At the r2SCAN level, a neutral Si vacancy in Sc2AlSi2 (P4/mbm) (30-atom cell, from the pure elements) shows a defect formation energy of 2.00 eV.
According to r2SCAN+D3(BJ)-ATM, a neutral Y vacancy (V_Y) in Sn9Y2Mg (P4/mmm) (supercell size: 24 atoms, reference: pure elements) has a defect formation energy of 2.27 eV.
According to r2SCAN, a neutral C vacancy (V_C) (site 3 of 3) in TiHf5C6 (P-3m1) (supercell size: 36 atoms, reference: pure elements) has a defect formation energy of 1.33 eV.
At the PBEsol level, a neutral Pb-on-S antisite in Ta3PbS6 (P63/mcm) (40-atom cell, from the pure elements) shows a defect formation energy of 3.46 eV.